Calculated properties

compound  symmetry  case  theory  remark  conduction-band effective mass [m_0]
tetragonal NaBiSSe  I4₁md  -  GGA-PBEsol  -  0.11
orthorhombic AlB₃N₄  Imm2  at 4 GPa  GFN1-xTB (tight binding)  -  0.67
orthorhombic InAl₂As₂Sb  Imm2  -  GGA-PBEsol  -  0.06
trigonal InGa₃Te₄  P3m1  -  DFT-LDA  doubtful: the gap is so narrow that the bands may be inverted  0.06
tetragonal MgSn₃O₄  P4mm  at 1.5 GPa  rev-vdW-DF2  -  0.42
tetragonal H₂O  P4₂nm  -  rev-vdW-DF2  -  0.45
trigonal Al₂PAs  P3m1  -  GGA-PBE  doubtful  0.33
hexagonal CsCaBr₃  P6₃/mmc  -  DFT-LDA  -  0.64